{"formula": "NbW2B6", "sg": "#166", "xc": "r2SCAN-L", "remark": "doubtful: it includes the strain energy of another functional's geometry", "mixing energy relative to NbB2 and WB2 in the P6/mmm structure [meV per atom]": -19.82}